With PBE+U, we obtain for orthorhombic RbMnPdF₅ (Imma, no. 74) a formation energy per atom of -2.5 eV atom⁻¹.
Calculations on rhombohedral magnesium germanium nitride (R3m, no. 160) (biaxially strained by -2% in the (0001) plane) with LAK yield a V/N of 12 Å3/atom.
Calculations on In2GaTe2Se (Immm) (at 2 GPa) with PBEsol yield a mean density of states in a window of roughly ±0.2 eV centred on EF of 0.343 states/eV per atom.
With GFN1-xTB (tight binding), we obtain for cubic ordered Ge₀.₁₂₅Si₀.₈₇₅ (P4̄3m, no. 215) (+2% axial strain in the [111] direction) a V/N of 23 Å3/atom.
Calculations on ScInO3 (R3c) (on the lattice of ScBiO3) with PBE (remark: doubtful) yield an average nearest-neighbour interatomic distance of 2.198 Å.
With PBEsol, we obtain for rhombohedral ordered Cd₀.₈Hg₀.₂Te (R3m, no. 160) (biaxially strained by -0.8% in the (0001) plane) a V/N of 34 Å3/atom.
With r²SCANh, we obtain for TaSbO5 (Pmc21) a computed band-gap energy of 1.5 eV.
Calculations on monoclinic ordered Sn₀.₂₅Si₀.₇₅C (Cm, no. 8) with PET-MAD-S 1.6 (machine-learned potential) yield an isotropic shear modulus μ (Hill approximation) of 150.5 GPa, a VRH-averaged elastic modulus E of 360.6 GPa, a Poisson's ratio νH in the Hill approximation of 0.198, an empirical Vickers hardness estimate of 22.72 GPa, a polycrystalline longitudinal sound velocity of 9.487 km s⁻¹ and a vt (polycrystal) of 5.820 km s⁻¹.